Formula; Space group; Theory; Remark; Magnetic moment per atom [μ_B/atom]
Mn2GaGe; I4mm; r2SCAN; -; 0.01
Ba3IrN3; No. 176; r2SCAN+rVV10; -; 0.00
InGeSe3; P-31m; r2SCAN; -; 0.00
ThTiO4; No. 141; HSE06; -; 0.00
Fe8O9; No. 2; r2SCAN+U; -; 0.00
SrIn2Bi2; No. 194; r2SCAN+rVV10; -; 0.00
BaY2Te4; Pnma; HSE06; -; 0.00
Ca2NiPd2; No. 64; r2SCAN; -; 0.00
ordered Hg0.8Zn0.2Te; No. 160; r2SCAN+rVV10; -; 0.00
AgAlGeTe4; No. 82; r2SCAN+rVV10; -; 0.00
Sc8TiN6; R-3; r2SCAN; -; 0.00
HfIn4C4; No. 164; r2SCAN; -; 0.00
Mn2GaB2; No. 65; r2SCAN; -; 0.00
ordered Hf0.5Zr2.5Zn2; No. 123; r2SCAN; -; 0.00
BaZnO2; No. 152; HSE06; -; 0.00
HfZrTi2P2; No. 107; r2SCAN; -; 0.00
SrCa(O2)2; C2; r2SCAN+rVV10; -; 0.00
RbNa3Hg4; Pmma; r2SCAN; -; 0.00
Bi6TiO8(PO4)2; No. 5; r2SCAN+rVV10; -; 0.00
BeAu2GeSe4; I-4; r2SCAN; -; 0.00
YCoGa2; No. 65; r2SCAN; -; 0.00
Mn3Si; No. 223; r2SCAN; the magnetic order is undecided; 0.00
Y3Au4Zn2; No. 44; r2SCAN; -; 0.00
ordered MgSe0.5S0.5; No. 166; r2SCANh; -; 0.00